DFT results

Task: estimate the transition-state theory on optB88-vdW//r2SCAN+rVV10 result for bis(ethylcyclopentadienyl)ruthenium adsorbed on a full inhibitor layer of aniline (bound by aniline → C6H6N* + ½ H2; 3.3 per nm²) on clean ruthenium (10-10) surface (0.92 nm² surface unit cell, gas-phase pressure of 10 Pa) (remark: not checked against measurements; crowded by its periodic images; its electronic state is in doubt; r2SCAN+rVV10's magnetism here may be an artefact; with estimated vibrations).
Answer: log10 θ_mol,eq (fractional, non-reactive) at 250 °C -2.9

Q: What does transition-state theory on r2SCAN+rVV10 give for HfCl4 adsorbed on a full inhibitor layer of aniline (bound by aniline + OH* → C6H6N* + H2O; 4.6 per nm²) on m-HfO2(-111) with surface hydroxyls present as bridging OH (2.3 nm⁻²) and terminal OH (2.3 nm⁻²) (1.31 nm² surface unit cell, gas-phase pressure of 10 Pa) (remark: not checked against measurements; with estimated vibrations)?
A: The log10 θ_mol,eq (fractional, non-reactive) at 250 °C is -9.8.